Calculated properties

RPBE at r2SCAN's lattice gives the carbon-titanium pair (C_O–Ti_Hf) in monoclinic HfO2 (charge +2, at a 3-fold site of O, C1 symmetry, local vibrational mode: the only one) (remark: its lab check passed, but had no case like this) an ω_harm of 894 1/cm. LDA gives La/Sc co-doped SrTiO3 perovskite (1 La replacing Sr and 1 Sc replacing Ti per 8 f.u.) (one quasi-random cell, stress-free, space group R3, pseudocubic axes a ≤ b ≤ c) (remark: the same calculation in r2SCAN+rVV10 missed its lab check; the cell is polar, so this may be a frozen ferroelectric's response; its symmetry isn't settled; omits the quantum motion that keeps real SrTiO3 non-polar) a soft-mode frequency ωs in the a direction of 132 1/cm, a frequency of the soft mode polarized along b of 132 1/cm, a frequency of the c-polarised soft phonon of 132 1/cm, a relative weight of the soft mode in the phonon part of the permittivity (E ∥ a) of 0.30, a soft-mode fraction of the ionic dielectric constant along b of 0.30 and a fractional soft-mode contribution to ε_ion along c of 0.30.